DFT results

Calculations on a (100) slab of tetragonal Al8Cu4Th (No. 139) with r²SCAN yield a r2SCAN energy change on adsorption of H2 without dissociation of -0.17 eV.
Calculations on a (0001) slab of trigonal Ta3HfC2 (No. 164) with r²SCAN yield a r2SCAN energy change on adsorption of H2 without dissociation of -0.62 eV.
With r²SCAN, we obtain for the (110) surface of Ta5As4 (I4/m) a r2SCAN energy change on adsorption of H2 without dissociation of -0.33 eV.
Calculations on a (010) slab of orthorhombic Sn6CoY2 (No. 65) with r²SCAN yield a r2SCAN energy change on adsorption of H2 without dissociation of -0.19 eV.
With r²SCAN, we obtain for a (100) slab of tetragonal Sc4AsS3 (No. 139) a r2SCAN energy change on adsorption of H2 without dissociation of -0.17 eV.
With r²SCAN, we obtain for the (100) surface of LiCoN (Pnma) a r2SCAN energy change on adsorption of H2 without dissociation of -0.10 eV.
With r²SCAN, we obtain for a (10-10) slab of hexagonal Y3TlN2 (No. 194) a r2SCAN energy change on adsorption of H2 without dissociation of -0.12 eV.
With r²SCAN, we obtain for the (11-20) surface of ZnAlAsSe (R3m) a r2SCAN energy change on adsorption of H2 without dissociation of -0.06 eV.
With r²SCAN, we obtain for the (001) surface of Hf8C3N4 (C2/m) a r2SCAN energy change on adsorption of H2 without dissociation of -0.19 eV.
With r²SCAN, we obtain for the (211) surface of La4Bi3 (I-43d) a r2SCAN energy change on adsorption of H2 without dissociation of -0.21 eV.
With r²SCAN, we obtain for a (001) slab of monoclinic YAM (Y4Al2O9) (No. 14) a r2SCAN energy change on adsorption of H2 without dissociation of -0.20 eV.
With r²SCAN, we obtain for a (10-14) slab of rhombohedral Y2CSe (No. 166) a r2SCAN energy change on adsorption of H2 without dissociation of -0.14 eV.